tetragonal ZrO2, neutral Zr_i, -1.2% biaxial strain in the (001) plane, 24-atom supercell by DFT-PBEsol => maximum host-atom displacement 0.208 Å
pyrite-type ZnS2 (001), thickness t = 9.0 Å by HSE06@PBE => calculated minimum direct band gap 2.870 eV
MgO, (001) film, about 8 Å thick, with Te for the outermost O by DFT-HSE06 => calculated VBM–CBM gap 0.00 eV
antifluorite Na2Se (110) [Fm-3m], thickness t = 19.4 Å by HSE06@PBE => E_vac − E_CBM 2.52 eV
3C-Ag, neutral C_i, 27-site supercell, all Δμ = 0 relative to the elemental phases by DFT-PBE (remark: doubtful) => ΔEf 3.99 eV
Y4InCu3 [Im-3m] by TPSS (remark: doubtful: it includes the strain energy of another functional's geometry) => mixing energy relative to YCu and YIn in the Pm-3m structure 53.28 meV per atom
hexagonal NbVSe4 [P-6m2], neutral Va_V, 24-site supercell, all Δμ = 0 relative to the elemental phases by MACE-MPA-0 (machine-learned potential) (remark: doubtful: it includes the strain energy of another functional's geometry) => ΔEf 3.24 eV
orthorhombic TiGeSi (010) [Fdd2], thickness t = 8.6 Å by WC (remark: doubtful: it includes the strain energy of another functional's geometry) => specific surface energy 1.90 J/m^2